Simulation summary

DFT-r2SCAN run on Ti-In-Bi compound Ti6InBi in Pm-3, no. 200, neutral Bi-on-Ti antisite (Bi_Ti), supercell size: 32 atoms, reference: pure elements finished: formation energy = 0.75 eV
HISS run on MgAg2GeSe4 (100) in I-4, no. 82, film 14.8 angstroms in thickness finished: ionization energy = 6.95 eV
DFT-PBEsol run on CaHfO3 in R-3, (0001) surface, 10.1 Å film finished: electron affinity = 0.77 eV
DSH run on magnesium mercury sulfide (MgHgS2) in Cm, no. 8 finished: theoretical band gap = 2.50 eV
DFT-r2SCAN run on Ti2Ni2Cu2InAl in P-4m2, no. 115, Ta at the Ti position (Ta_Ti) (14-fold site), on 1 of 8 sublattice sites finished: density of states within about 0.4 eV of the Fermi level = 0.438 states/eV per atom
AM05 run on Ru-Cu-Al compound Ru2CuAl3 in P4/mmm, no. 123 (remark: doubtful: it includes the strain energy of another functional's geometry) finished: formation energy = -0.53 eV/atom
DFT-HSE06 run on cinnabar-type HgSe in P3221, Sn substituting for Hg, 1 in 12 (remark: doubtful: it includes the strain energy of another functional's geometry) finished: substitution energy = 0.25 eV
DFT-HSE06 run on tantalum cobalt nickel silicide (TaCo2NiSi5), (11-20) slab, approximately 8 Å thick, indexed in the ordered unit cell, with Pt on the outermost Co sites (remark: doubtful: this k-mesh is coarse for a metal) finished: work function = 4.69 eV
PET-MAD-S 1.6 (machine-learned potential) run on yttrium zirconium nitride (YZrN2) in P4/mmm, no. 123, In at the Y position (In_Y), on 1 of 8 sublattice sites finished: substitution energy = 4.56 eV
DFT-HSE06 run on yttrium scandium aluminum nitride (Y2Sc2AlN5) in C2/m, no. 12, (100) surface, film 18.8 angstroms in thickness finished: theoretical band gap = 0.38 eV
HSEsol run on Ga3Al2SbN3As3 (10-10) in P31m, no. 157, film 10.3 angstroms in thickness finished: ionization energy = 5.06 eV
DFT (LDA) run on mercury rhodium fluoride (HgRhF6) in R-3, no. 148, neutral Hg vacancy (V_Hg), supercell size: 32 atoms, reference: pure elements (remark: doubtful: it includes the strain energy of another functional's geometry) finished: formation energy = 3.24 eV